Computed values

r2SCAN meta-GGA run on alpha-FeSO4, neutral Fe vacancy, 36 atoms per supercell finished: total spin moment per cell = 22 Bohr magnetons, highest spin moment of any atom = 3.864 Bohr magnetons
HSEsol run on monoclinic VSnS2Se2 (Cm, monoclinic), N dopant on a Se site (next to 1 Sn and 2 V), 1 in every 12 substituted finished: total spin moment per cell = 5.266 Bohr magnetons, highest spin moment of any atom = 1.443 Bohr magnetons
LDA+U run on trigonal SrMnTeO6 (P312, trigonal), neutral native Sr interstitial, 27 atoms per supercell finished: total spin moment per cell = 11 Bohr magnetons, highest spin moment of any atom = 3.787 Bohr magnetons
r2SCAN meta-GGA run on trigonal Ba3NiSb2O9 (P-3m1, trigonal), Sn dopant on a Sb site, 1 in every 4 substituted (remark: doubtful: the moment doesn't fit the electron count, so bands are partly filled on this k-mesh) finished: total spin moment per cell = 3.171 Bohr magnetons, highest spin moment of any atom = 1.736 Bohr magnetons
HSE06 hybrid DFT run on triclinic CuWO4 (P-1), Nb substituting for Cu, 1 in 4 (remark: not the ground state) finished: total spin moment per cell = 0.000 Bohr magnetons, highest spin moment of any atom = 0.000 Bohr magnetons
DD-r²SCANH run on orthorhombic In4ClI3 (Cmmm, orthorhombic), Pd dopant on an In site (next to 1 Cl and 5 I), 1 in every 16 substituted finished: total spin moment per cell = 1 Bohr magnetons, highest spin moment of any atom = 0.671 Bohr magnetons
optB88-vdW+U run on trigonal MnNiSe2O8 (P-3m1, trigonal), neutral Se vacancy, 36 atoms per supercell (remark: not the ground state; doubtful) finished: total spin moment per cell = 15 Bohr magnetons, highest spin moment of any atom = 3.969 Bohr magnetons
PBEsol+SOC run on monoclinic CaY2Se4 (P2/m, monoclinic), P dopant on a Se site (5-fold site), 1 in every 16 substituted (remark: doubtful: the moment doesn't fit the electron count, so bands are partly filled on this k-mesh) finished: total spin moment per cell = 0.775 Bohr magnetons, highest spin moment of any atom = 0.158 Bohr magnetons, largest magnitude of the atomic orbital moment μL = 0.007 Bohr magnetons
DFT (PBEsol) run on tetragonal LiAgCl2 (P-4m2, tetragonal), S dopant on a Cl site, 1 in every 16 substituted finished: total spin moment per cell = 1 Bohr magnetons, highest spin moment of any atom = 0.329 Bohr magnetons
r2SCAN meta-GGA run on monoclinic LiN3 (C2/m, monoclinic), Mg dopant on a Li site, 1 in every 12 substituted (remark: doubtful) finished: total spin moment per cell = 0.912 Bohr magnetons
DFT (PBEsol) run on tetragonal SnGeSi4N8 (I-4, tetragonal), neutral Sn vacancy, 56 atoms per supercell finished: total spin moment per cell = 4 Bohr magnetons
r2SCAN meta-GGA run on GaAl2BAs4 (R3m), neutral Al vacancy (site 1 of 2), 32-atom cell (remark: doubtful: the moment doesn't fit the electron count, so bands are partly filled on this k-mesh) finished: total spin moment per cell = 1.212 Bohr magnetons, highest spin moment of any atom = 0.371 Bohr magnetons
DFT-LDA run on orthorhombic Ta2O5 (Cmmm, orthorhombic), F dopant on an O site (site 2 of 3), with 5% fluorine (remark: doubtful) finished: total spin moment per cell = 0.135 Bohr magnetons, highest spin moment of any atom = 0.048 Bohr magnetons
DFT (PBEsol) run on monoclinic Pt2AgSe4 (P2/m, monoclinic), neutral Ag vacancy, 28 atoms per supercell (remark: doubtful: the moment doesn't fit the electron count, so bands are partly filled on this k-mesh) finished: total spin moment per cell = 0.625 Bohr magnetons, highest spin moment of any atom = 0.102 Bohr magnetons
r2SCAN meta-GGA run on triclinic Mg2CuTeO6 (P1, triclinic), neutral O vacancy (site 1 of 6), 30 atoms per supercell finished: total spin moment per cell = 3 Bohr magnetons, highest spin moment of any atom = 0.691 Bohr magnetons
r2SCAN meta-GGA run on hexagonal Sr2CuZn2Sb3 (P6_3/mmc, hexagonal), neutral Zn-on-Cu antisite, 48 atoms per supercell (remark: doubtful: the moment doesn't fit the electron count, so bands are partly filled on this k-mesh) finished: total spin moment per cell = 0.556 Bohr magnetons, highest spin moment of any atom = 0.063 Bohr magnetons